compound & space group & case & theory & remark & result \\
\hline
SrLaGa3O7 & Cmm2, #35 & - & r2SCAN & - & piezoelectric stress coefficient e33 maximized over crystal orientation 0.36 C m⁻²; maximum longitudinal piezoelectric coefficient d33* 5.0 pC/N; largest shear piezoelectric modulus d 12.8 pC/N; absolute hydrostatic piezoelectric constant dh 1.3 pC/N; maximum longitudinal piezoelectric voltage coefficient g33* 42.8 mV m/N; maximum thickness-mode electromechanical coupling coefficient k_t² 0.6 % \\
KNbS2 & P6_3/mmc, #194 & - & r2SCAN + spin-orbit coupling & The undoped crystal's own electrons and holes change the coefficient by 10 μV/K or more up to 10¹⁸ per cm³ at 900 K, and the second set's often at heavier doping and lower temperature too. Those values hang on the gap, and on giving electrons and holes the same relaxation time. r2SCAN usually makes a gap too narrow. HSE06 gives these bands a gap of 1.29 eV & intrinsic carrier concentration at 600 K 1e+16 cm⁻³; intrinsic carrier concentration at 900 K 4.7e+17 cm⁻³ \\
Li5ReN4 & Pmmn, #59 & p-type carriers & HSE06 + spin-orbit coupling & - & thermoelectric power (TEP) at 300 K with doping of 1e+18 per cubic centimetre 677 uV/K; thermoelectric power (TEP) at 300 K with doping of 1e+19 per cubic centimetre 480 uV/K; thermoelectric power (TEP) at 300 K with doping of 1e+20 per cubic centimetre 293 uV/K; thermoelectric power (TEP) at 300 K with doping of 1e+21 per cubic centimetre 131 uV/K \\
MgGa2Se2S2 & R-3m, #166 & - & r2SCAN+rVV10 & - & Mg-projected mean phonon frequency 238 cm⁻¹; Ga-projected mean phonon frequency 179 cm⁻¹; Se-projected mean phonon frequency 156 cm⁻¹; S-projected mean phonon frequency 252 cm⁻¹ \\
wurtzite silicon carbide & - & p-type carriers & HSE06 + spin-orbit coupling & - & largest ratio of power factor to scattering time at 300 K 11 ×10¹⁰ W/(m K² s); largest ratio of power factor to scattering time at 600 K 35 ×10¹⁰ W/(m K² s); largest ratio of power factor to scattering time at 900 K 64 ×10¹⁰ W/(m K² s) \\
SrAlSiN3 & P21 & - & r2SCAN & - & Si–N nearest-neighbor distance 1.71 Å; Al–N nearest-neighbor distance 1.85 Å; Sr–N nearest-neighbor distance 2.63 Å \\
ordered MgSe0.5S0.5 & R-3m, #166 & - & r2SCAN & - & mean on-site interatomic force constant (IFC) for Mg 69 N/m; mean on-site interatomic force constant (IFC) for Se 104 N/m; mean on-site interatomic force constant (IFC) for S 94 N/m \\
Gd2Ti4O11 & C2/c, #15 & - & r2SCAN & without LO-TO splitting & top zone-centre optical mode 826 cm⁻¹ \\